Calculated properties

compound  symmetry  case  theory  remark  CBM effective mass [mₑ]
2H-WTe2  -  freestanding sheet, 2-layer-thick film  rev-vdW-DF2  -  0.46
ScNbO4  I41/a  -  r2SCAN  -  1.84
monoclinic Pb6S5Se  P2/m, #10  -  PBE  doubtful  0.16
MgCd4Se3Te2  R3m  -  PBEsol  doubtful: the gap is so narrow that the bands may be inverted  0.06
Pb4HfZrSn2O12  Amm2  -  r2SCAN+rVV10  doubtful  0.44
rhombohedral MgZnHfSnO6  R3, #146  -  PBEsol  -  0.33
tetragonal YLuV2O8  I-4m2, #119  -  PBE  -  1.19
rhombohedral ordered Al0.75In0.25As0.25Sb0.75  R3m, #160  -  r2SCAN  -  0.16